Computed values

formula; case; theory; remark; isotropic ⁵¹V hyperfine coupling a [MHz]; axial ⁵¹V hyperfine coupling b (A∥ = a + 2b) [MHz]
4H-SiC; complex of a sulfur dopant on a carbon site and a vanadium dopant on a silicon site, 4H polytype, charge +2, spin 1/2, on the quasi-cubic site of C and the quasi-cubic site of Si, about Cs symmetry, nucleus: V with 4 C at 1.88 to 2.33 Å, 1 S at 2.38 Å and 1 Si at 2.61 Å, part of the defect and with the most spin; HSE06 hybrid DFT; "transition-metal guests' couplings missed their lab check; the orbital term is left out, and may be large"; -121; -90.1